First-principles data

When an O atom (bonded to 1 In and 3 Zn; 2.81 Å from the defect) at an O vacancy with one H 2.1 Å away (charge -1; as H on metal; the missing O was bonded to 2 Ga and 1 Zn; the metals nearest to the vacant site are Ga at 1.4 Å, Ga at 1.4 Å, Zn at 1.9 Å, Ga at 3.8 Å and In at 3.8 Å) in InGaZnO4 (amorphous, low density, 5.24 g/cm³) is calculated with HSE06 on r²SCAN geometries (remark: such values missed their lab check; a learned potential made the glass; metals trap two of the electrons, and in HSE06 such forms are almost never as stable as charge +1), the ¹⁷O QCC (C_Q) is 1.15 MHz. We ran optB88-vdW//rev-vdW-DF2 on Rh(CH2CHCH2)3(a) → Rh(CH2CHCH2)2(CH2CHCH)(a) + H(a) on the Rh(100) facet (remark: this method puts whole depositions too far uphill; a bond is so stretched that an adsorbate may be little more than its pieces) and found that its reaction energy at infinite separation of the adsorbed species is -0.44 eV. When Li migration by the interstitial mechanism in Ni3Si (space group Pm-3m) is calculated with DFT (r2SCAN) (remark: not checked against measurements), the activation energy for migration within the (001) plane is 0.31 eV, the migration barrier in all three dimensions is 0.59 eV and the solution energy at the highest saddle point, relative to bulk Li is 4.02 eV. When an O atom (of a hydroxyl; neighbours In at 2.11 Å (which has 5 O), In at 2.28 Å (6 O); H at 0.994 Å; 0.99 Å from the defect) at interstitial H (charge +1; as a hydroxyl; nearest metals Zn at 2.5 Å, In at 2.6 Å, In at 2.6 Å, Zn at 2.7 Å and In at 2.8 Å) in amorphous In-Zn oxide (In:Zn = 2:1) is calculated with HSE06 on r²SCAN geometries (remark: such values missed their lab check; a learned potential made the glass; the sign means little, as η is near 1), the ¹⁷O QCC (C_Q) is 4.57 MHz and the asymmetry ηQ of the quadrupole coupling tensor is 0.87. We ran TASK on B on Si's site with added H near the interface of pseudomorphic Si0.75Ge0.25 on Si(001) (0.7 Å into the Si0.75Ge0.25 from interface 1) (remark: one site in one model; a metastable level in HSE06; the passivant doesn't stay bonded at the defect; the same calculation in HSE06 missed its lab check) and found that its ε(-1/-2) − E_VBM, Si0.75Ge0.25 is 0.36 eV. We ran HSE06 on r²SCAN geometries on an In atom (bonded to 5 O; to 6 O without the defect; 2.42 Å from the defect) at an O vacancy (charge 0; the missing O was bonded to 3 In and 1 Zn; nearest metals In at 1.9 Å, Zn at 2.3 Å, In at 2.4 Å, In at 2.5 Å and Zn at 2.8 Å) in amorphous phase of In-Ga-Zn-O with 2:1:3 cation stoichiometry (remark: such values missed their lab check, which had only other elements; a learned potential made the glass; it may ionize in a larger cell) and found that its nuclear quadrupole interaction constant C_Q(¹¹⁵In) is 179 MHz. We ran DFT (r2SCAN) on Cl on O's site next to Ga on Al's site in α-Al2O3 (space group R-3c) (charge -1) and found that its net atomic charge from Bader analysis for one O atom 2.1 Å from the center of the defect is -1.64 e, its net atomic charge from Bader analysis for one O atom 2.2 Å from the center of the defect is -1.64 e, its mean Bader charge on 2 O atoms at 2.4 Å from the defect centre is -1.65 e, its net atomic charge from Bader analysis for one Al atom 2.4 Å from the center of the defect is 2.50 e, its net atomic charge from Bader analysis for one Al atom 2.6 Å from the center of the defect is 2.51 e and its net atomic charge from Bader analysis for one O atom 2.7 Å from the center of the defect is -1.68 e. When the nickel-containing Σ = 3 (111)[1-10] symmetrical tilt (coherent twin) boundary in face-centred cubic Cu (1.51 solute atoms per nm²) is calculated with DFT (r2SCAN) (remark: this method missed its lab check; the solute's site lies off the boundary plane), the energy change on moving the solute from its most stable bulk Cu site to the most stable segregation site (negative if bound) is 0.01 eV. When the etch step *GeF + *O + HF(g) + HF(g) → *GeF-F + *O-H + HF(g) (HF splitting its H-F bond over GeF and O, with a second HF as the proton's relay) on rutile GeO2(110) fluorinated to 5.6 terminal F and 5.6 bridging F per nm² (1.07 nm² cell) is calculated with rev-vdW-DF2//r²SCAN+rVV10 (remark: not checked against measurements; other bonds change too; sensitive to the slab's thickness), the activation energy Ea with respect to the adsorbed reactant state is 2.21 eV, the relative TS energy (separated reactants = 0) is 1.57 eV and the activation energy of the reverse reaction starting from the adsorbed products is 0.62 eV. When the gas-phase abstraction Rh(MeCp)(chd) + F → Rh(cyclo[C(CH2)CHCHCHCH])(chd) + HF (chd: 1,3-cyclohexadiene) is calculated with transition-state theory with Eckart tunneling on ωB97M-V//ωB97X-D3(BJ) (remark: not checked against measurements; in ωB97M-V at 300 °C it's limited by collisions, so only an upper bound; overstated, as the saddle lies below the reactants), the log10 k_HPL at 100 °C (k in cm³/molecule/s) is -9.3, the log10 k_HPL at 200 °C (k in cm³/molecule/s) is -9.2, the log10 k_HPL at 300 °C (k in cm³/molecule/s) is -9.2 and the log10 k_HPL at 400 °C (k in cm³/molecule/s) is -9.2. We ran DD-r²SCAN on Ge on Si's site next to interstitial H in beta-Si3N4 (space group P63/m) (net spin 1 μB at charge -2 and 0 μB at charge -3, in a metastable form at charge -3) (remark: it has rearranged away from the named sites; one charge is never the lowest (negative U); the pair isn't bound at some charges; such values missed their lab check) and found that its luminescence band width at 0 K for capture of a hole by the defect with charge -3 is 0.61 eV. When an O atom (neighbours Ga at 1.85 Å (which has 4 O), Ga at 1.94 Å (5 O), Ga at 2.01 Å (5 O)) in amorphous Ga-Zn oxide (Ga:Zn = 1:1) (defect-free, quenched sample 2, 1 eV broadening, energy scale calibrated to ZnO's measured peak) is calculated with r²SCAN with a full core hole (remark: not checked against measurements; a learned potential made the glass), the peak absorption cross section at the oxygen K edge (1st peak out of 4) is 1.29 Mb, the σ_abs at O K-edge peak 2 of 4 is 0.78 Mb, the O K-edge XAS peak height (absolute cross section, 3rd of 4 peaks) is 0.66 Mb and the O K-edge absorption cross section at the 4th of 4 peaks is 0.68 Mb. We ran ωB97M-V//r²SCAN+rVV10 on HBr on clean GaP(110) (coverage 0.80 per nm², intact) (remark: the same calculation in r2SCAN+rVV10 missed its lab check; at best metastable, as a reacted form is lower in r2SCAN+rVV10) and found that its energy of adsorption, negative when adsorption is favorable is -0.44 eV. When N_O + F near the interface of amorphous HfO2 on amorphous In2O3 (5.5 Å into the amorphous In2O3 from interface 1) is calculated with hybrid DFT (HSE06) (remark: one site in one model), the M_tot (spin) for charge state +4 is 0.00 μB. We ran RPBE-D3(0) on r²SCAN+rVV10 geometries on one NO molecule on free-standing monolayer H-phase MoS2 with a seven-atom vacancy of one Mo and its six S neighbours (remark: r2SCAN+rVV10 missed its lab check on the few such cases measured; the empty opening is metastable; one such state, which may not be the lowest) and found that its dissociative chemisorption energy relative to the free gas molecule is -7.50 eV. When an O atom (in C2H3O2; bonded to C, and to Y of the surface) of reacted acetic acid (split into C2H3O2 (on Y) and H (on O)) on hydroxylated bixbyite Y2O3(111), with 3.1 bridging OH per nm² (coverage 0.52 per nm²) is calculated with HSE06 ΔSCF on r²SCAN+rVV10 geometries (remark: not checked against measurements; other products may be lower), the O 1s binding energy minus that of O bonded to C in gaseous AcOH is -2.18 eV. When an extra Ni atom in amorphous As2Se3 (Fermi level at mid-gap) is calculated with DD-PBE0 on r²SCAN geometries (remark: the same calculation in r2SCAN missed its lab check; a learned potential made the glass; the guest binds to a flaw of the glass in some cells), the lowest-energy charge state is 0.00 e. When CuBe intermetallic (space group Pm-3m, no. 221) (in tension along [111], other stresses relaxed) is calculated with RPBE (remark: past the first instability in r2SCAN), the true axial stress σt under 27.5% tensile strain is 22.8 GPa. When the reaction MoCp2Cl2* → MoCp2Cl* + Cl* on Mo(110) precovered with 11.4 O per nm² (1.75 nm² cell) is calculated with rev-vdW-DF2 (remark: this method missed its lab check on clean surfaces' barriers; the layer has a lower arrangement that the search missed; the barrier may be far too high, as the path may not begin at the reactant's lowest pose; the layer rearranges into a higher form than its reference, and a lower one may exist; no saddle was found on the path), the barrier along the proposed path, relative to the adsorbed reactant is 0.64 eV. We ran ωB97M-V//ωB97X-D3(BJ) on the reactant complex of the gas-phase oxidative addition Ru(CH2CHCH2)2 + CH3OH → RuH(CH2CHCH2)2(CH3O) (singlet) (remark: not checked against measurements) and found that its enthalpy at 298 K with respect to the infinitely separated reactants is -67.7 kJ mol⁻¹. We ran harmonic transition-state theory on optB88-vdW//rev-vdW-DF2 on the reaction Ru(CH3)Cp(CO)2* → Ru(cyclo[CCHCHCHCH])(CH3)(CO)2* + H* on Ru(0001) precovered with 1.9 (Cp) per nm² (1.59 nm² cell) (remark: the same calculation in rev-vdW-DF2 missed its lab check on clean surfaces' barriers; may be too fast, as any rise to the separated fragments isn't counted) and found that its log10 of the forward rate constant in s⁻¹ at 200 °C is 9.4, its log10 of the forward rate constant in s⁻¹ at 300 °C is 9.9, its log10 of the forward rate constant in s⁻¹ at 400 °C is 10.4 and its decadic logarithm of the reactive sticking coefficient at 300 °C in the absence of blocking by the layer is 0.0. We ran LAK ΔSCF on r²SCAN geometries on an In atom (with a share of the trapped electrons; neighbours O at 2.14, 2.19, 2.20 and 2.29 Å; nearest metal Ga at 2.58 Å; 1.57 Å from the defect) at an O vacancy (charge 0; the missing O was bonded to 1 In, 2 Ga and 1 Zn; nearest metals In at 1.6 Å, Ga at 1.6 Å, Ga at 2.7 Å, Zn at 3.1 Å and Ga at 3.2 Å) in amorphous phase of In-Ga-Zn-O with 3:2:1 cation stoichiometry (remark: not checked against measurements; a learned potential made the glass; the structure isn't a minimum in HSE06) and found that its In 3d core-level binding energy shift relative to the In average in the defect-free film is -0.41 eV. We ran DFT (r2SCAN) on an O atom (bonded to 3 In and 1 Ga; 3.18 Å from the defect) at an O vacancy (charge 0; the missing O was bonded to 2 Ga; nearest metals Ga at 1.6 Å, Ga at 1.7 Å, Ga at 2.6 Å, In at 3.3 Å and In at 3.5 Å) in amorphous indium gallium oxide with an atomic In:Ga ratio of 1:2 (remark: not checked against measurements; a learned potential made the glass; with the core hole its sign may differ) and found that its initial-state oxygen 1s core-electron binding energy minus its mean value in the film without defects is -0.24 eV and its initial-state O 1s core-level binding energy shift relative to the same atom in the defect-free structure is -0.10 eV. We ran hybrid DFT (HSE06) on the O(i)-Be(Si) complex in 4H-SiC (4H polytype, charge -1, spin 1/2, on the quasi-cubic site of Si, about Cs symmetry, nucleus: C with 4 Si at 1.86 to 1.90 Å, 2.83 Å from the atom with the most spin, mean of 2 alike) and found that its smallest-magnitude principal value of the ¹³C hyperfine tensor is 14.8 MHz, its principal ¹³C hyperfine coupling constant of intermediate magnitude is 15.0 MHz, its largest-magnitude principal component of the carbon-13 HFC tensor is 23.6 MHz and its part of the ¹³C hyperfine constant a_iso due to core-electron spin polarization is -2.42 MHz.